## TiS2I2, Cl substituting for S (site 1 of 2) in a sheet, 1 in 12
DFT-PBEsol results
total magnetic moment per cell: 1 μB
largest single-site spin moment (m_max): 0.274 μB

## Ge₄Sn (C2/m, No. 12)
DFT (LDA) results
calculated band gap: 0.00 eV

## Y2FeGa6 (Fm-3m)
PBEsol+SOC results
average DOS within approximately ±0.4 eV of the Fermi level: 0.462 states/eV per atom
largest single-site spin moment (m_max): 1.571 μB
highest atom-resolved orbital moment mL in absolute value: 0.083 μB

## Sn₃In₄O₁₂ (P1, No. 1)
WC results
remark: doubtful: it includes the strain energy of another functional's geometry
formation energy from the elements: -1.63 eV per atom

## ZrCoSi (Pnma), (001) surface, 7.0 Å film
DFT-PBEsol results
work function: 3.56 eV

## Pt₃TeS₂Se₃ (Cm, No. 8), 2D form, N = 2 layers
rVV10 results
cleaving energy: 0.53 J/m^2

## Ga₅Co₆Fe(010) surface (Cmmm, No. 65), 6.0 Å thick film
DFT-PBEsol results
surface energy σ: 1.71 J/m^2

## AlZn₂SrSi(100) surface (I4mm, No. 107), 6.4 Å thick film
r2SCAN+D3(BJ) results
remark: doubtful
average DOS within approximately ±0.2 eV of the Fermi level: 0.429 states/eV per atom